Relaxed structures from a DFT study of these cases:
- a C vacancy with added 3 H near the interface of SiO2 on the polar faces of 4H-SiC
- a C vacancy near the interface of SiO2 on the polar faces of 4H-SiC

They can include metastable forms and reference structures, such as a clean host or a free molecule. Learned potentials proposed many of the starting structures, and made any amorphous part.

A periodic cell (C90H11O63Si120, charge +3), relaxed in r2SCAN:
284
Lattice="11.0972 0 0 -0.4268 11.089 0 -0.8096 0.6209 25.9901" pbc="T T T"
C 4.055 4.627 0.485
C 4.919 1.627 0.629
C 3.164 7.615 0.6
C 10.839 0.102 0.74
C 7.952 1.03 0.715
C 1.876 2.373 0.736
C 0.963 5.292 0.702
C 6.154 6.853 0.673
C 8.27 9.015 0.683
C 2.308 10.55 0.733
C 10.003 3.04 0.765
C 7.026 3.879 0.757
C 9.175 6.055 0.797
C 0.172 8.278 0.778
C 5.295 9.806 0.762
Si 2.747 5.845 1.13
Si 3.616 2.892 1.197
Si 7.026 10.309 1.233
Si 1.448 0.65 1.342
Si 6.585 2.165 1.311
Si 0.595 3.569 1.349
Si 5.732 5.123 1.257
Si 7.846 7.311 1.323
Si 4.872 8.072 1.292
Si 1.885 8.806 1.301
Si 9.974 9.489 1.345
Si 4.023 11.033 1.325
Si 8.731 4.305 1.362
Si -0.233 6.575 1.405
Si 9.625 1.354 1.466
C 3.61 2.89 3.141
C 2.743 5.833 3.102
C 1.456 0.658 3.236
C 6.586 2.143 3.217
C 0.61 3.598 3.242
C 5.724 5.104 3.174
C 7.87 7.31 3.219
C 4.876 8.056 3.188
C 1.892 8.791 3.201
C 9.992 9.512 3.241
C 7.028 10.301 3.174
C 4.027 11.022 3.22
C 9.592 1.379 3.317
C 8.728 4.346 3.251
C -0.229 6.561 3.27
Si 6.166 0.419 3.816
Si 3.171 1.168 3.808
Si 5.299 3.383 3.792
Si 2.329 4.119 3.78
Si 7.433 5.588 3.823
Si 4.441 6.33 3.784
Si 1.49 7.059 3.815
Si 6.585 8.561 3.803
Si 3.596 9.28 3.807
Si 0.612 10.015 3.845
Si 0.202 1.886 3.891
Si 8.291 2.623 3.857
Si 10.441 4.835 3.861
Si 9.577 7.795 3.86
Si 8.72 10.74 3.869
C 6.162 0.416 5.744
C 3.173 1.16 5.727
C 5.298 3.385 5.722
C 2.331 4.119 5.71
C 7.44 5.591 5.736
C 4.45 6.33 5.709
C 1.488 7.056 5.729
C 6.585 8.561 5.723
C 3.595 9.262 5.703
C 0.191 1.889 5.785
C 8.285 2.626 5.775
C 10.442 4.839 5.757
C 9.583 7.8 5.759
C 0.618 10.019 5.758
C 8.72 10.748 5.769
Si 6.562 2.154 6.281
Si 3.591 2.889 6.316
Si 8.733 4.365 6.339
Si 5.728 5.115 6.325
Si -0.218 6.57 6.347
Si 7.865 7.326 6.34
Si 4.88 8.051 6.33
Si 1.899 8.777 6.348
Si 4.013 10.973 6.277
Si 1.472 0.657 6.372
Si 9.574 1.383 6.369
Si 0.636 3.618 6.36
Si 2.76 5.833 6.353
Si 10.009 9.523 6.376
Si 7.016 10.271 6.368
C 3.611 2.875 8.245
C 8.766 4.365 8.241
C 5.733 5.112 8.238
C -0.203 6.576 8.241
C 7.868 7.332 8.235
C 4.885 8.045 8.249
C 4 10.908 8.16
C 1.482 0.664 8.29
C 9.576 1.389 8.265
C 6.583 2.102 8.287
C 0.656 3.619 8.261
C 2.771 5.82 8.274
C 1.901 8.768 8.26
C 10.013 9.534 8.279
C 7.013 10.275 8.286
Si 4.755 1.508 8.674
Si 7.062 3.982 8.818
Si 9.182 6.134 8.825
Si 7.905 0.88 8.929
Si 1.919 2.394 8.918
Si 10.06 3.099 8.855
Si 4.044 4.595 8.912
Si 1.061 5.343 8.905
Si 6.172 6.843 8.879
Si 3.189 7.549 8.9
Si 0.195 8.294 8.889
Si 8.304 9.043 8.9
Si 5.308 9.754 8.875
Si 2.308 10.482 8.865
Si -0.661 11.26 8.905
H 6.226 2.459 9.286
H 4.782 1.255 10.161
C 10.081 3.102 10.726
C 6.996 3.879 10.691
C 9.173 6.139 10.681
C 1.994 2.409 10.849
C 4.059 4.633 10.839
C 1.064 5.355 10.825
C 6.18 6.85 10.788
C 3.198 7.577 10.822
C 0.193 8.31 10.79
C 8.297 9.072 10.804
C 5.316 9.797 10.805
C 2.326 10.53 10.777
C -0.664 11.293 10.808
C 7.83 0.958 10.856
Si 8.786 4.386 11.134
Si 1.481 0.69 11.435
Si 5.782 5.135 11.428
Si -0.246 6.577 11.415
Si 7.896 7.323 11.408
Si 1.881 8.778 11.436
Si 10.018 9.559 11.417
Si 9.614 1.45 11.501
Si 0.632 3.647 11.488
Si 2.757 5.872 11.482
Si 4.902 8.04 11.484
Si 7.026 10.29 11.476
H 5.01 2.266 11.569
Si 6.801 2.303 11.648
Si 3.952 10.73 11.563
Si 3.551 3.068 11.683
C 8.746 4.345 12.858
C 1.492 0.694 13.275
C 5.828 5.1 13.301
C -0.276 6.557 13.311
C 7.911 7.289 13.297
C 1.883 8.821 13.307
C 10.025 9.577 13.281
C 7.03 10.295 13.349
C 0.579 3.65 13.423
C 2.788 5.883 13.387
C 4.926 8.073 13.418
C 4.036 11.028 13.385
C 9.602 1.471 13.465
C 6.66 2.212 13.498
C 3.58 2.969 13.577
Si 7.657 5.465 13.836
Si 10.216 4.825 13.878
Si 1.421 7.098 13.931
Si 9.604 7.838 13.877
Si 0.616 10.07 13.923
Si 6.198 0.434 14.012
Si 3.15 1.166 14.015
Si 0.25 1.898 14.03
Si 8.417 2.914 13.985
Si 4.56 6.32 13.968
Si 6.676 8.537 13.996
Si 8.747 10.789 13.973
Si 5.369 3.461 14.067
Si 2.222 4.246 14.124
Si 3.552 9.2 14.077
C 8.76 4.46 15.191
H 1.259 7.189 15.374
O 9.541 7.96 15.5
O 6.022 0.426 15.605
O 2.973 0.982 15.628
O 0.489 1.719 15.65
O 4.804 6.201 15.584
O 6.992 8.567 15.615
O 0.647 10.246 15.559
O 8.73 10.522 15.589
O 5.556 3.687 15.673
O 1.931 4.547 15.707
O 3.328 8.957 15.672
Si 8.489 9.013 16.177
Si 1.508 0.579 16.272
H 8.756 4.505 16.276
Si 5.185 4.976 16.602
O 2.414 6.79 17.116
Si 6.269 0.733 17.179
Si 2.368 5.177 17.157
Si 3.076 8.273 17.161
O 7.567 1.696 17.265
O 3.852 4.607 17.422
O 6.257 5.352 17.729
O 8.75 8.955 17.734
O 4.965 1.491 17.774
O 4.545 8.178 17.798
O 1.625 0.458 17.869
O 6.101 10.378 17.865
O 10.048 1.516 18.047
O 2.092 9.162 18.071
Si 8.612 2.137 18.425
O 1.481 4.603 18.369
O 8.705 3.764 18.51
H -0.299 1.805 18.579
O 8.942 6.466 18.682
Si 5.581 9.06 18.666
Si 8.387 7.966 18.967
Si 1.464 10.352 18.98
O 6.775 8.055 19.075
Si 4.582 2.233 19.175
O 3.01 2.615 19.249
Si 5.896 5.072 19.337
O 5.491 3.516 19.44
Si 8.716 5.067 19.486
Si 1.901 3.7 19.672
O 0.04 10.036 19.652
O 8.04 1.485 19.799
H 4.847 5.96 19.829
O 4.829 9.572 19.979
O 0.539 2.952 20.174
O 7.263 5.233 20.183
O 2.486 10.689 20.202
O 4.956 1.175 20.323
O 9.059 8.552 20.294
O 9.846 4.851 20.609
Si 4.044 10.775 20.697
Si 10.071 9.691 20.824
O 2.439 4.638 20.895
Si 8.62 1.165 21.275
Si -0.508 3.579 21.285
O 9.202 10.981 21.268
O 9.518 2.459 21.693
O 1.034 6.693 21.741
O -0.235 9.043 22.079
O 7.336 0.93 22.242
Si 1.639 5.25 22.176
O 4.51 10.655 22.24
O 0.415 4.194 22.484
Si 0.181 7.641 22.743
Si 5.608 11.512 23.084
O 9.951 6.797 23.186
O 2.514 5.525 23.509
O 5.21 1.562 23.843
O 1.129 7.911 24.037
O 8.818 4.456 24.082
O 4.088 3.695 24.202
O 3.933 8.172 24.247
O 9.757 2.026 24.294
O 5.08 5.976 24.295
O 6.68 8.233 24.254
O 2.387 10.111 24.314
O 8.699 10.365 24.311
O 6.144 10.641 24.324
O -0.013 11.223 24.312
O 2.6 1.583 24.35
Si 9.577 5.873 24.448
Si 3.673 5.174 24.583
Si 4.053 2.202 24.729
Si 2.437 8.553 24.733
Si 5.321 7.503 24.786
Si 7.312 9.655 24.813
Si 1.489 11.309 24.872
Si 9.621 11.618 24.856
Si 8.788 3.115 25.018
O 7.44 2.128 25.312
O -0.107 5.649 25.267
O 8.54 6.757 25.343
H 0.985 3.006 25.629
H 6.251 4.49 25.651
H -0.664 8.849 25.672
H 4.453 10.439 25.659

A periodic cell (C90H11O63Si120, charge +3), relaxed in r2SCAN:
284
Lattice="11.0972 0 0 -0.4268 11.089 0 -0.8096 0.6209 25.9901" pbc="T T T"
C 4.064 4.624 0.484
C 4.932 1.625 0.622
C 3.182 7.615 0.598
C 10.86 0.095 0.73
C 7.973 1.027 0.691
C 1.89 2.372 0.729
C 10.016 3.032 0.75
C 7.036 3.873 0.743
C 0.968 5.277 0.678
C 6.174 6.848 0.671
C 8.292 9.012 0.672
C 2.326 10.549 0.725
C 9.203 6.04 0.765
C 0.199 8.276 0.772
C 5.312 9.803 0.751
Si 2.764 5.857 1.144
Si 3.627 2.893 1.207
Si 7.037 10.31 1.234
Si 1.464 0.649 1.346
Si 6.591 2.162 1.312
Si 5.741 5.122 1.265
Si 7.856 7.325 1.331
Si 4.886 8.076 1.303
Si 1.91 8.815 1.314
Si 4.036 11.034 1.328
Si 0.598 3.559 1.357
Si 8.739 4.296 1.36
Si -0.215 6.595 1.423
Si 9.99 9.492 1.351
Si 9.641 1.349 1.464
C 3.625 2.886 3.136
C 2.754 5.834 3.097
C 1.478 0.655 3.231
C 6.609 2.133 3.201
C 0.622 3.598 3.233
C 8.744 4.345 3.232
C 5.739 5.096 3.166
C 7.892 7.301 3.209
C 4.891 8.053 3.189
C 1.915 8.793 3.206
C 10.016 9.506 3.234
C 7.051 10.294 3.158
C 4.046 11.018 3.21
C 9.616 1.374 3.3
C -0.21 6.559 3.267
Si 6.182 0.412 3.824
Si 3.192 1.164 3.822
Si 5.316 3.375 3.806
Si 2.341 4.12 3.786
Si 7.443 5.579 3.835
Si 4.457 6.324 3.797
Si 1.511 7.068 3.837
Si 6.601 8.559 3.81
Si 3.616 9.291 3.834
Si 0.221 1.884 3.895
Si 8.312 2.62 3.856
Si 10.449 4.832 3.871
Si 9.59 7.798 3.875
Si 0.632 10.018 3.86
Si 8.74 10.74 3.87
C 6.19 0.397 5.717
C 3.197 1.154 5.727
C 8.321 2.622 5.736
C 5.323 3.363 5.708
C 2.338 4.125 5.692
C 7.449 5.58 5.732
C 4.463 6.317 5.704
C 1.506 7.067 5.74
C 6.606 8.547 5.71
C 3.622 9.277 5.728
C 0.216 1.888 5.774
C 10.448 4.844 5.755
C 9.597 7.796 5.757
C 0.638 10.019 5.76
C 8.747 10.744 5.751
Si 6.614 2.123 6.317
Si 3.601 2.893 6.316
Si 5.738 5.086 6.346
Si 4.9 8.036 6.339
Si 4.053 10.995 6.336
Si 1.496 0.658 6.384
Si 9.598 1.384 6.364
Si 0.645 3.622 6.362
Si 8.737 4.348 6.36
Si 2.773 5.829 6.369
Si -0.204 6.57 6.365
Si 7.878 7.31 6.351
Si 1.926 8.791 6.383
Si 10.029 9.52 6.385
Si 7.043 10.262 6.358
C 9.594 1.385 8.246
C 6.618 2.112 8.199
C 3.589 2.892 8.197
C 0.645 3.631 8.248
C 8.733 4.346 8.25
C 5.731 5.078 8.245
C -0.199 6.582 8.246
C 7.874 7.316 8.231
C 4.906 8.026 8.229
C 7.054 10.264 8.249
C 4.066 10.983 8.244
C 1.495 0.67 8.285
C 2.773 5.829 8.282
C 1.934 8.806 8.29
C 10.032 9.528 8.274
Si 4.884 1.658 8.694
Si 10.046 3.1 8.848
Si 6.998 3.825 8.832
Si 9.176 6.104 8.828
Si 5.365 9.735 8.846
Si 7.893 0.899 8.888
Si 1.908 2.404 8.906
Si 4.034 4.571 8.917
Si 1.061 5.345 8.912
Si 6.179 6.797 8.884
Si 3.211 7.555 8.912
Si 0.223 8.303 8.905
Si 8.323 9.027 8.896
Si 2.364 10.544 8.914
Si -0.648 11.257 8.901
H 4.746 1.825 10.151
C 10.04 3.094 10.717
C 6.951 3.766 10.704
C 9.172 6.108 10.679
C 5.468 9.626 10.726
C 7.929 0.888 10.817
C 1.834 2.434 10.829
C 1.052 5.354 10.827
C 6.182 6.756 10.787
C 3.22 7.561 10.827
C 0.235 8.319 10.797
C 8.327 9.018 10.798
C 2.368 10.621 10.825
C -0.668 11.263 10.802
C 4.031 4.514 10.856
H 4.595 10.214 11.005
Si 8.73 4.351 11.124
Si 1.422 0.711 11.441
Si 5.758 5.04 11.428
Si -0.246 6.583 11.416
Si 7.888 7.278 11.404
Si 1.946 8.831 11.447
Si 10.03 9.534 11.418
H 5.589 1.032 11.485
Si 9.622 1.425 11.477
Si 0.564 3.663 11.487
Si 2.757 5.835 11.488
Si 4.938 7.99 11.477
Si 7.072 10.247 11.458
Si 6.829 2.139 11.603
Si 3.424 2.897 11.696
Si 4.103 0.498 11.813
C 8.722 4.348 12.85
C 1.473 0.722 13.31
C 5.803 5.093 13.3
C -0.288 6.563 13.313
C 7.897 7.282 13.298
C 1.879 8.84 13.309
C 10.014 9.579 13.284
C 7.005 10.295 13.339
C 9.574 1.467 13.449
C 0.541 3.658 13.435
C 2.768 5.891 13.388
C 4.914 8.08 13.414
C 6.625 2.197 13.47
C 3.528 2.994 13.629
C 3.978 11.057 13.56
Si 7.625 5.461 13.832
Si 10.183 4.833 13.88
Si 1.412 7.118 13.925
Si 9.588 7.838 13.881
Si 0.608 10.078 13.928
Si 6.173 0.437 14.047
Si 0.201 1.907 14.039
Si 8.374 2.914 13.959
Si 5.338 3.459 14.049
Si 4.542 6.326 13.962
Si 6.656 8.538 13.991
Si 8.722 10.788 13.965
Si 3.112 1.221 14.148
Si 2.186 4.271 14.138
Si 3.544 9.24 14.076
C 8.725 4.454 15.184
H 1.253 7.207 15.369
O 9.524 7.965 15.506
O 6.089 0.416 15.647
O 4.781 6.19 15.579
O 6.977 8.576 15.614
O 0.642 10.247 15.568
O 8.721 10.529 15.587
O 2.88 1.089 15.747
O 0.371 1.689 15.689
O 5.542 3.668 15.661
O 1.859 4.58 15.72
O 3.312 8.954 15.674
Si 8.469 9.02 16.178
Si 1.441 0.571 16.32
H 8.712 4.501 16.27
Si 5.157 4.956 16.585
O 2.409 6.799 17.14
Si 6.231 0.756 17.217
H 10.397 1.879 17.174
Si 2.34 5.186 17.164
Si 3.068 8.284 17.159
O 7.447 1.809 17.333
O 3.818 4.582 17.398
O 6.223 5.34 17.719
O 8.724 8.971 17.74
O 4.882 1.462 17.782
O 4.542 8.202 17.793
O 1.546 0.442 17.907
O 6.094 10.418 17.928
O 10.001 1.577 18.001
O 2.095 9.176 18.086
Si 8.583 2.192 18.422
O 1.463 4.62 18.39
O 8.687 3.813 18.533
O 8.924 6.506 18.73
Si 5.558 9.08 18.683
Si 8.358 8.004 18.988
Si 1.437 10.345 18.999
O 6.747 8.074 19.098
Si 4.534 2.23 19.176
O 2.967 2.613 19.275
Si 5.855 5.066 19.321
O 5.46 3.506 19.431
Si 8.679 5.104 19.518
Si 1.864 3.706 19.688
O 0.025 9.983 19.67
O 8.123 1.477 19.799
H 4.796 5.947 19.805
O 4.784 9.565 19.997
O 0.512 2.999 20.234
O 7.21 5.249 20.187
O 2.451 10.7 20.228
O 4.933 1.18 20.331
O 8.999 8.608 20.328
O 9.792 4.891 20.662
Si 4.013 10.782 20.701
Si 10.056 9.708 20.847
O 2.434 4.642 20.913
Si 8.651 1.19 21.292
Si -0.537 3.622 21.315
O 9.245 11.02 21.333
O 1.055 6.72 21.745
O 9.489 2.506 21.75
O -0.251 9.055 22.105
O 7.341 0.937 22.232
Si 1.637 5.264 22.18
O 4.496 10.668 22.247
O 0.384 4.252 22.522
Si 0.192 7.656 22.739
Si 5.615 11.514 23.066
O 9.96 6.804 23.177
O 2.512 5.537 23.523
O 5.236 1.56 23.859
O 1.132 7.921 24.046
O 8.823 4.454 24.08
O 4.094 3.696 24.197
O 3.95 8.168 24.246
O 2.612 1.583 24.344
O 9.778 2.019 24.298
O 5.093 5.97 24.297
O 6.708 8.214 24.262
O 2.414 10.111 24.313
O 8.717 10.356 24.308
O 6.156 10.625 24.3
O 0.008 11.211 24.306
Si 9.589 5.866 24.415
Si 3.679 5.174 24.575
Si 4.065 2.201 24.721
Si 2.452 8.552 24.726
Si 5.335 7.498 24.78
Si 7.326 9.653 24.798
Si 9.643 11.605 24.845
Si 1.508 11.306 24.862
Si 8.804 3.106 25.006
O 7.454 2.118 25.302
O -0.104 5.691 25.271
O 8.576 6.76 25.345
H 0.998 3.007 25.623
H 6.259 4.483 25.638
H 4.47 10.431 25.648
H -0.63 8.843 25.667

A periodic cell (C90H11O63Si120, charge +3), relaxed in r2SCAN:
284
Lattice="11.0972 0 0 -0.4268 11.089 0 -0.8096 0.6209 25.9901" pbc="T T T"
C 4.061 4.638 0.484
C 4.925 1.638 0.624
C 3.172 7.628 0.602
C 10.848 0.113 0.738
C 7.956 1.04 0.71
C 1.882 2.385 0.731
C 0.967 5.304 0.696
C 6.157 6.867 0.676
C 8.276 9.027 0.68
C 2.316 10.563 0.728
C 10.007 3.05 0.759
C 7.028 3.891 0.751
C 9.18 6.068 0.788
C 0.182 8.292 0.775
C 5.299 9.819 0.76
Si 2.751 5.858 1.123
Si 3.622 2.904 1.189
Si 7.032 10.321 1.227
Si 1.456 0.662 1.336
Si 6.59 2.176 1.308
Si 0.598 3.581 1.339
Si 8.735 4.317 1.349
Si 5.736 5.135 1.254
Si 7.852 7.323 1.316
Si 4.876 8.087 1.294
Si 1.896 8.821 1.299
Si 9.98 9.501 1.339
Si 4.028 11.046 1.322
Si -0.228 6.589 1.395
Si 9.631 1.364 1.457
C 3.613 2.904 3.138
C 2.746 5.851 3.098
C 1.465 0.671 3.235
C 6.591 2.155 3.214
C 0.611 3.612 3.234
C 8.731 4.359 3.234
C 5.727 5.116 3.173
C 7.874 7.322 3.212
C 4.878 8.076 3.194
C 1.903 8.81 3.202
C 9.997 9.523 3.234
C 7.032 10.312 3.167
C 4.031 11.039 3.22
C 9.597 1.388 3.305
C -0.225 6.576 3.26
Si 6.173 0.427 3.813
Si 3.179 1.184 3.804
Si 8.299 2.636 3.845
Si 5.305 3.393 3.79
Si 2.329 4.137 3.761
Si 10.437 4.852 3.846
Si 7.44 5.599 3.812
Si 4.446 6.348 3.78
Si 1.49 7.08 3.805
Si 6.591 8.573 3.801
Si 3.603 9.306 3.82
Si 0.615 10.024 3.835
Si 0.203 1.897 3.876
Si 9.579 7.807 3.851
Si 8.724 10.751 3.862
C 6.173 0.417 5.73
C 3.179 1.184 5.745
C 8.302 2.636 5.748
C 5.304 3.388 5.728
C 2.32 4.149 5.697
C 10.429 4.861 5.74
C 7.448 5.601 5.718
C 4.454 6.35 5.705
C 1.483 7.088 5.717
C 9.583 7.81 5.75
C 6.591 8.567 5.722
C 3.605 9.302 5.739
C 0.618 10.025 5.744
C 0.195 1.898 5.769
C 8.723 10.755 5.762
Si 1.466 0.654 6.343
Si 6.597 2.141 6.3
Si 3.58 2.928 6.277
Si 0.613 3.64 6.318
Si 8.723 4.368 6.343
Si 5.745 5.128 6.303
Si 2.751 5.873 6.319
Si -0.222 6.586 6.339
Si 7.869 7.331 6.336
Si 4.891 8.071 6.344
Si 4.038 11.019 6.312
Si 9.577 1.39 6.358
Si 1.903 8.804 6.358
Si 10.009 9.529 6.37
Si 7.021 10.274 6.37
C 1.467 0.636 8.246
C 6.594 2.134 8.238
C 0.606 3.648 8.208
C 8.722 4.354 8.247
C 5.766 5.129 8.203
C 2.741 5.884 8.229
C -0.21 6.584 8.233
C 7.875 7.332 8.23
C 9.574 1.386 8.252
C 3.558 2.945 8.302
C 4.895 8.07 8.262
C 1.914 8.811 8.273
C 10.016 9.527 8.271
C 7.021 10.278 8.288
C 4.036 11.017 8.272
Si 4.876 1.667 8.587
Si 1.764 2.359 8.793
Si 10.021 3.103 8.838
Si 7 3.859 8.832
Si 4.071 4.764 8.788
Si 9.169 6.111 8.822
Si 7.886 0.9 8.916
Si 1.048 5.355 8.885
Si 6.19 6.846 8.883
Si 3.194 7.588 8.907
Si 0.206 8.3 8.893
Si 8.312 9.036 8.9
Si 5.333 9.776 8.923
Si 2.337 10.522 8.904
Si -0.672 11.244 8.899
H 4.634 1.935 10.277
Si 3.513 2.996 10.463
C 1.868 2.367 10.724
C 10.081 3.07 10.71
C 6.963 3.765 10.706
C 4.08 4.665 10.719
C 9.179 6.088 10.678
C 7.922 0.883 10.846
C 1.073 5.326 10.806
C 6.197 6.785 10.792
C 3.219 7.545 10.826
C 0.23 8.286 10.79
C 8.33 9.016 10.803
C 5.358 9.738 10.841
C 2.416 10.55 10.811
C -0.617 11.249 10.803
Si 8.765 4.324 11.123
Si 1.521 0.647 11.436
Si 5.802 5.055 11.422
Si -0.235 6.548 11.408
Si 7.912 7.271 11.41
Si 1.93 8.772 11.446
Si 10.045 9.517 11.415
H 5.373 1.151 11.514
Si 9.657 1.399 11.486
Si 0.622 3.627 11.472
Si 2.761 5.83 11.476
Si 4.932 7.998 11.496
Si 7.073 10.229 11.481
Si 6.835 2.137 11.636
Si 4.083 10.794 11.646
H 3.601 2.978 12.709
C 8.763 4.294 12.846
C 1.537 0.663 13.284
C 5.833 5.03 13.294
C -0.255 6.511 13.306
C 7.931 7.236 13.3
C 1.91 8.771 13.313
C 10.048 9.531 13.276
C 0.61 3.596 13.409
C 2.813 5.81 13.372
C 4.947 8.012 13.43
C 7.057 10.242 13.359
C 9.634 1.42 13.458
C 6.675 2.139 13.496
C 4.058 10.919 13.496
C 3.63 2.892 13.815
Si 7.672 5.409 13.827
Si 10.237 4.775 13.865
Si 1.449 7.043 13.921
Si 9.625 7.79 13.881
Si 0.641 10.018 13.916
Si 0.278 1.848 14.027
Si 8.435 2.857 13.965
Si 4.58 6.259 13.965
Si 6.695 8.483 14.004
Si 8.771 10.74 13.973
Si 6.221 0.365 14.059
Si 3.196 1.081 14.094
Si 5.424 3.402 14.123
Si 3.577 9.145 14.111
Si 2.242 4.191 14.162
C 8.784 4.403 15.178
H 1.306 7.122 15.368
O 9.561 7.919 15.504
O 4.806 6.136 15.582
O 7.014 8.526 15.623
O 0.636 10.182 15.552
O 8.759 10.481 15.592
O 6.071 0.38 15.651
O 2.984 0.868 15.693
O 0.5 1.657 15.669
O 5.702 3.672 15.711
O 1.864 4.541 15.718
O 3.322 8.873 15.696
Si 8.509 8.973 16.185
Si 1.517 0.487 16.298
H 8.777 4.45 16.264
Si 5.204 4.931 16.618
Si 6.252 0.721 17.223
Si 2.367 5.119 17.17
O 2.442 6.731 17.162
Si 3.089 8.219 17.195
O 7.5 1.738 17.31
H -0.585 1.948 17.252
O 3.845 4.497 17.364
O 8.757 8.929 17.745
O 4.922 1.464 17.778
O 6.22 5.363 17.774
O 4.566 8.151 17.815
O 6.094 10.378 17.93
O 1.179 11.478 17.886
O 10.05 1.563 18.004
O 2.107 9.113 18.107
Si 8.615 2.154 18.414
O 1.49 4.547 18.388
O 8.686 3.78 18.514
O 8.94 6.465 18.722
Si 5.579 9.041 18.702
Si 8.389 7.964 18.997
Si 1.464 10.305 19.007
O 6.779 8.047 19.109
Si 4.569 2.203 19.189
O 3.001 2.573 19.297
Si 5.879 5.048 19.376
O 5.482 3.487 19.452
Si 8.706 5.062 19.515
Si 1.889 3.659 19.709
O 0.043 9.974 19.668
O 8.145 1.438 19.784
H 4.822 5.918 19.884
O 4.804 9.519 20.015
O 0.544 2.942 20.248
O 7.251 5.213 20.213
O 2.481 10.668 20.227
O 4.977 1.133 20.316
O 9.04 8.566 20.328
O 9.838 4.843 20.633
Si 4.04 10.746 20.713
O 2.444 4.625 20.913
Si 10.079 9.684 20.853
Si 8.658 1.16 21.289
Si -0.51 3.579 21.32
O 9.248 10.986 21.324
O 9.499 2.475 21.738
O 1.05 6.697 21.745
O -0.223 9.041 22.106
O 7.343 0.918 22.219
Si 1.643 5.247 22.185
O 4.511 10.648 22.258
O 0.404 4.218 22.521
Si 0.195 7.635 22.75
Si 5.62 11.517 23.075
O 9.959 6.797 23.181
O 2.521 5.532 23.516
O 5.225 1.575 23.831
O 8.811 4.466 24.081
O 1.136 7.903 24.052
O 4.105 3.707 24.205
O 3.939 8.182 24.247
O 2.615 1.59 24.344
O 9.764 2.038 24.301
O 5.09 5.988 24.299
O 6.685 8.246 24.254
O 2.387 10.115 24.309
O 8.711 10.373 24.313
O 6.157 10.659 24.326
O -0.003 11.239 24.308
Si 9.581 5.878 24.441
Si 3.683 5.184 24.581
Si 4.068 2.21 24.72
Si 2.442 8.559 24.733
Si 5.326 7.516 24.786
Si 7.32 9.667 24.81
Si 1.498 11.32 24.865
Si 9.63 11.628 24.853
Si 8.789 3.125 25.013
O 7.44 2.141 25.308
O -0.105 5.648 25.265
O 8.552 6.775 25.335
H 0.991 3.017 25.625
H 6.248 4.502 25.646
H -0.649 8.867 25.669
H 4.454 10.45 25.657
